Calculated properties

PET-MAD, harmonic, on a structure that the potential relaxed and DFT didn't run on Rh₄SnB₂ (I4/mcm, no. 140), element: Sn finished: lowest Γ-point optical phonon frequency from a machine-learned potential (negative if imaginary) = 86 cm-1, MLIP highest zone-center phonon frequency without the non-analytical correction = 722 cm-1, MLIP-predicted frequency of the softest cell-doubling mode (negative for an unstable mode) = 59 cm-1, most negative phonon frequency (MLIP, 0 if no imaginary modes) = 0 cm-1, phonon ω_max (MLIP) = 722 cm-1, MLIP-predicted mean phonon wavenumber = 260 cm-1
r²SCAN run on SrBC₃N₃ (R3̄c, no. 167) finished: total (electronic + ionic) dielectric constant = 11.9
r²SCAN run on NaBiTi₂O₆ (R3, no. 146) finished: mean atomic volume = 11.8 Å³/atom
r²SCAN run on Sr₂ZnP₂ (Pmmn, no. 59) finished: ρ = 3.98 g/cm^3, formation energy ΔEcp relative to the most competing phases = -57 meV atom⁻¹, E_coh = 3.48 eV per atom